First-principles data

harmonic transition-state theory on r2SCAN+rVV10//rev-vdW-DF2 gives the decomposition of adsorbed Ta(CH₃O)(NH₂) to adsorbed Ta(CH₃O)(NH) and adsorbed H on the nitrogen-terminated (10-11) face of ε-TaN (remark: the same calculation in rev-vdW-DF2 missed its lab check on barriers; the barrier may be too low, as DFT didn't follow the whole path) a log₁₀ of the forward rate constant kf (s⁻¹) at 200 °C of 4.6, a log₁₀ of the forward rate constant kf (s⁻¹) at 300 °C of 6.0, a log₁₀ of the forward rate constant kf (s⁻¹) at 400 °C of 7.1 and a log10 kb (s⁻¹ per site, unit coverages) at 300 °C of -4.1.
harmonic transition-state theory on r2SCAN+rVV10//rev-vdW-DF2 predicts that SiF₃N(CH₃)₂* → SiF₂N(CH₃)₂* + F* on the Ni/Si-terminated NiSi(010) surface (lattice parameters b < a < c) (remark: the same calculation in rev-vdW-DF2 missed its lab check on barriers) has a log₁₀ of the forward rate constant kf (s⁻¹) at 200 °C of 7.7, a log₁₀ of the forward rate constant kf (s⁻¹) at 300 °C of 8.4, a log₁₀ of the forward rate constant kf (s⁻¹) at 400 °C of 8.9, a log10 kb (s⁻¹ per site, unit coverages) at 300 °C of -1.9 and a log10 γ at 300 °C, γ = reaction probability per gas-surface collision of -2.8.
harmonic transition-state theory on RPBE//rev-vdW-DF2 predicts that the reaction Hf(HN(CH3)2)(N(CH3)2)3(NH)* → Hf(N(CH3)2)3(NH)* + HN(CH3)2* on Hf/N-terminated HfN(100) (remark: no saddle was found on the path) has a log₁₀ of the forward rate constant kf (s⁻¹) at 200 °C of 11.8, a log₁₀ of the forward rate constant kf (s⁻¹) at 300 °C of 12.2, a log₁₀ of the forward rate constant kf (s⁻¹) at 400 °C of 12.5 and a log10 kb (s⁻¹ per site, unit coverages) at 300 °C of 1.1.
harmonic transition-state theory on r2SCAN+rVV10//rev-vdW-DF2 predicts that the loss of one H atom from adsorbed Rh(CH₂CHCH₂)₃ to the Rh(111) surface, leaving Rh(CH₂CHCH₂)₂(CH₂CHCH)* and H*, at a hydrogen precoverage of 5.1 atoms per nm² (cell cross-section 1.57 nm^2) (remark: the same calculation in rev-vdW-DF2 missed its lab check on clean surfaces' barriers; the barrier may be far too high, as the path may not begin at the reactant's lowest pose; the barrier may be too low, as DFT didn't follow the whole path; the slab's lower magnetic state isn't used; may be too fast, as any rise to the separated fragments isn't counted) has a log₁₀ of the forward rate constant kf (s⁻¹) at 200 °C of 0.7, a log₁₀ of the forward rate constant kf (s⁻¹) at 300 °C of 3.0 and a log₁₀ of the forward rate constant kf (s⁻¹) at 400 °C of 4.6.